Simulation summary

With vdW-DF2, we obtain for Rb4GeS4 (No. 215) (-4.5% isotropic strain within the (001) plane) (remark: doubtful) a directional harmonic mean hole mass ⟨1/mh*⟩⁻¹ of 5.527 m_0.